| Formula | Symmetry | Method | Result |
|---|---|---|---|
| SmRh4B4 | P42/nmc | r2SCAN | Sm-projected mean phonon frequency 115 cm-1; Rh-projected mean phonon frequency 166 cm-1; B-projected mean phonon frequency 449 cm-1 |
| tetragonal Ba3Sc2O5F2 | I4/mmm, no. 139 | r2SCAN | Ba-projected mean phonon frequency 105 cm-1; Sc-projected mean phonon frequency 304 cm-1; O-projected mean phonon frequency 367 cm-1; F-projected mean phonon frequency 178 cm-1 |
| KF | Pm-3m | r2SCAN | K-projected mean phonon frequency 139 cm-1; F-projected mean phonon frequency 190 cm-1 |
| orthorhombic CuMnHfSe4 | Imma, no. 74 | r2SCAN | Cu-projected mean phonon frequency 128 cm-1; Mn-projected mean phonon frequency 159 cm-1; Hf-projected mean phonon frequency 94 cm-1; Se-projected mean phonon frequency 145 cm-1 |
| tetragonal SrCr2As2 | I4/mmm, no. 139 | r2SCAN | Sr-projected mean phonon frequency 98 cm-1; Cr-projected mean phonon frequency 188 cm-1; As-projected mean phonon frequency 154 cm-1 |
| monoclinic BaMg3Sn2 | C2/m, no. 12 | r2SCAN | arithmetic mean of the phonon frequencies 139 cm-1; ΘD from the first moment of the phonon DOS 267 K; largest frequency gap in the phonon band structure 18 cm-1; zero-point energy (ZPE) 25.9 meV per atom; isochoric specific heat capacity (298 K) 0.319 kJ/(kg K) |
| rhombohedral CdSnAsP | R3m, no. 160 | r2SCAN+rVV10 | arithmetic mean of the phonon frequencies 167 cm-1; ΘD from the first moment of the phonon DOS 321 K; largest frequency gap in the phonon band structure 85 cm-1; zero-point energy (ZPE) 31.1 meV per atom; isochoric specific heat capacity (298 K) 0.276 kJ/(kg K) |
| SrMo2O2(P2O7)2 | P21/c | r2SCAN+U | Sr-projected mean phonon frequency 113 cm-1; Mo-projected mean phonon frequency 266 cm-1; P-projected mean phonon frequency 640 cm-1; O-projected mean phonon frequency 513 cm-1 |
| rhombohedral BiInS2 | R3m, no. 160 | r2SCAN+rVV10 | Bi-projected mean phonon frequency 73 cm-1; In-projected mean phonon frequency 59 cm-1; S-projected mean phonon frequency 179 cm-1 |
| monoclinic K3SiTe3 | C2/m, no. 12 | r2SCAN+rVV10 | K-projected mean phonon frequency 100 cm-1; Si-projected mean phonon frequency 324 cm-1; Te-projected mean phonon frequency 84 cm-1 |
| Nb4Co2N | Fd-3m | r2SCAN | Nb-projected mean phonon frequency 188 cm-1; Co-projected mean phonon frequency 175 cm-1; N-projected mean phonon frequency 521 cm-1 |
| YTiSi2O7 | C2 | r2SCAN+U | Y-projected mean phonon frequency 186 cm-1; Ti-projected mean phonon frequency 283 cm-1; Si-projected mean phonon frequency 587 cm-1; O-projected mean phonon frequency 498 cm-1 |
| monoclinic Cu2HgGeTe2Se2 | C2, no. 5 | r2SCAN+rVV10 | arithmetic mean of the phonon frequencies 129 cm-1; ΘD from the first moment of the phonon DOS 247 K; largest frequency gap in the phonon band structure 18 cm-1; zero-point energy (ZPE) 23.9 meV per atom; isochoric specific heat capacity (298 K) 0.236 kJ/(kg K) |
| half-Heusler HfNiSn | F-43m | r2SCAN | Hf-projected mean phonon frequency 126 cm-1; Ni-projected mean phonon frequency 211 cm-1; Sn-projected mean phonon frequency 154 cm-1 |
| tetragonal Ba2ScHO3 | I4mm, no. 107 | r2SCAN | Ba-projected mean phonon frequency 103 cm-1; Sc-projected mean phonon frequency 299 cm-1; O-projected mean phonon frequency 338 cm-1; H-projected mean phonon frequency 731 cm-1 |
| monoclinic Zn2CoTeO6 | C2/c, no. 15 | r2SCAN+U | Zn-projected mean phonon frequency 189 cm-1; Co-projected mean phonon frequency 209 cm-1; Te-projected mean phonon frequency 257 cm-1; O-projected mean phonon frequency 465 cm-1 |
| MnNb2O6 | Pbcn | r2SCAN+U | Mn-projected mean phonon frequency 186 cm-1; Nb-projected mean phonon frequency 251 cm-1; O-projected mean phonon frequency 438 cm-1 |
| monoclinic LuBiCl6 | C2, no. 5 | r2SCAN+rVV10 | Lu-projected mean phonon frequency 100 cm-1; Bi-projected mean phonon frequency 83 cm-1; Cl-projected mean phonon frequency 162 cm-1 |
| rhombohedral Li7UO6 | R3, no. 146 | r2SCAN+U | Li-projected mean phonon frequency 423 cm-1; U-projected mean phonon frequency 149 cm-1; O-projected mean phonon frequency 381 cm-1 |
| tetragonal YNi2Ge2 | I4/mmm, no. 139 | r2SCAN | Y-projected mean phonon frequency 131 cm-1; Ni-projected mean phonon frequency 172 cm-1; Ge-projected mean phonon frequency 185 cm-1 |
| rhombohedral Cs2Cd(SeO3)2 | R-3m, no. 166 | r2SCAN | Cs-projected mean phonon frequency 72 cm-1; Cd-projected mean phonon frequency 116 cm-1; Se-projected mean phonon frequency 248 cm-1; O-projected mean phonon frequency 391 cm-1 |
| hexagonal GeI2 | P63mc, no. 186 | r2SCAN+rVV10 | Ge-projected mean phonon frequency 94 cm-1; I-projected mean phonon frequency 75 cm-1 |
| cubic ErV2Al20 | Fd-3m, no. 227 | r2SCAN | Er-projected mean phonon frequency 85 cm-1; V-projected mean phonon frequency 265 cm-1; Al-projected mean phonon frequency 247 cm-1 |
| cubic AgMgCr4Se8 | F-43m, no. 216 | r2SCAN | Ag-projected mean phonon frequency 97 cm-1; Mg-projected mean phonon frequency 245 cm-1; Cr-projected mean phonon frequency 206 cm-1; Se-projected mean phonon frequency 151 cm-1 |
| ThO2 | Fm-3m | r2SCAN | Th-projected mean phonon frequency 134 cm-1; O-projected mean phonon frequency 385 cm-1 |
| orthorhombic Y3Cu4Si4 | Immm, no. 71 | r2SCAN | Y-projected mean phonon frequency 160 cm-1; Cu-projected mean phonon frequency 142 cm-1; Si-projected mean phonon frequency 283 cm-1 |
| orthorhombic KNH2SO3 | Pbcm, no. 57 | r2SCAN | K-projected mean phonon frequency 122 cm-1; N-projected mean phonon frequency 613 cm-1; H-projected mean phonon frequency 1732 cm-1; S-projected mean phonon frequency 660 cm-1; O-projected mean phonon frequency 485 cm-1 |
| cubic ErCu4Ag | F-43m, no. 216 | r2SCAN | Er-projected mean phonon frequency 105 cm-1; Cu-projected mean phonon frequency 162 cm-1; Ag-projected mean phonon frequency 102 cm-1 |
| monoclinic C10H8CdN2O2S2 | P21/c, no. 14 | r2SCAN+rVV10 | N-projected mean phonon frequency 828 cm-1; H-projected mean phonon frequency 1663 cm-1; Cd-projected mean phonon frequency 103 cm-1; C-projected mean phonon frequency 844 cm-1; O-projected mean phonon frequency 452 cm-1; S-projected mean phonon frequency 269 cm-1 |
| As2Te2S | P-1 | r2SCAN+rVV10 | As-projected mean phonon frequency 151 cm-1; Te-projected mean phonon frequency 90 cm-1; S-projected mean phonon frequency 228 cm-1 |
| triclinic Ba2B2O5 | P-1, no. 2 | r2SCAN | Ba-projected mean phonon frequency 99 cm-1; B-projected mean phonon frequency 886 cm-1; O-projected mean phonon frequency 453 cm-1 |
| orthorhombic Ba2MgP2 | Ibam, no. 72 | r2SCAN+rVV10 | Ba-projected mean phonon frequency 79 cm-1; Mg-projected mean phonon frequency 254 cm-1; P-projected mean phonon frequency 202 cm-1 |